Simulation summary

- MoOCl4* + Al* → MoOCl3* + AlCl* on Mo(110): RPBE//rev-vdW-DF2 (remark: the barrier may be too low, as DFT didn't follow the whole path; no saddle was found on the path) ΔE_max of the proposed path vs. separately adsorbed reactants 0.16 eV
- N2H4* + Cl* → NH2NH* + HCl* on the Mo/N-terminated β-Mo2N(001) surface: RPBE//rev-vdW-DF2 (remark: a lower minimum lies just before the saddle; no saddle, and the path may rise further) ΔE_max of the proposed path vs. separately adsorbed reactants 1.38 eV
- reaction Cu(Me-amd)* + O* → Cu* + CH3NC(CH3)(O)NCH3* on Cu(111), Me-amd: N,N'-dimethylacetamidinate: rev-vdW-DF2 (remark: this method missed its lab check; no saddle was found on the path) ΔE_max of the proposed path vs. separately adsorbed reactants 1.46 eV
- reaction Ru(cymene)* + O* → Ru(cyclo[C(CH(CH3)2)CHCHC(CH2)CHCH])* + OH* on Ru(0001), cymene: p-cymene: r2SCAN+rVV10//rev-vdW-DF2 (remark: the same calculation in rev-vdW-DF2 missed its lab check; no saddle, and the path may rise further) ΔE_max of the proposed path vs. separately adsorbed reactants 1.60 eV
- Al(CH3CH(CH2)CH3)3* + ScI3* → Al(CH3CH(CH2)CH3)3I* + ScI2* on the Al/Sc-terminated Al3Sc(111) surface: RPBE//rev-vdW-DF2 (remark: no saddle, and the path may rise further) ΔE_max of the proposed path vs. separately adsorbed reactants 0.84 eV
- Langmuir–Hinshelwood step CoCl* + H* → Co* + HCl* on the Al/Co-terminated (110) face of CoAl: r2SCAN+rVV10//rev-vdW-DF2 (remark: the same calculation in rev-vdW-DF2 missed its lab check; the energy of spin polarization is rev-vdW-DF2's; the program warned about an electronic state; may be too high, as its change with spin is borrowed; no saddle was found on the path; the slab's lower magnetic state isn't used; the top lies below the separated reactants or products) ΔE_max of the proposed path vs. separately adsorbed reactants 2.20 eV